Computed values

According to r2SCAN meta-GGA, interstitial Pd in Zn2SnO4 [P4122] has a Bader charge of the Pd atom (defect charge +4) of 1.43 e, a Bader charge of the Pd atom (defect charge +3) of 1.20 e, a Bader charge of the Pd atom (defect charge +1) of 0.46 e and a Bader charge of the Pd atom (defect charge 0) of 0.04 e.
At the r2SCAN meta-GGA level, palladium in an interstitial position (Pd<sub>i</sub>) in ordered AlSb<sub>0.125</sub>As<sub>0.875</sub> [F-43m] (an ordered alloy) shows a Bader charge of the Pd atom (defect charge +1) of -0.80 e and a Bader charge of the Pd atom (defect charge 0) of -0.63 e.
According to r2SCAN meta-GGA, a palladium dopant on a tantalum site (Pd<sub>Ta</sub>) in anosovite-type Ta<sub>3</sub>N<sub>5</sub> (on the 4c site with 6 N neighbours at a mean 2.08 Å) has a Bader charge of the Pd atom (defect charge +3) of 0.77 e, a Bader charge of the Pd atom (defect charge -1) of 1.17 e, a Bader charge of the Pd atom (defect charge -2) of 1.04 e, a Bader charge of the Pd atom (defect charge -3) of 0.83 e and a Bader charge of the Pd atom (defect charge -5) of 0.19 e.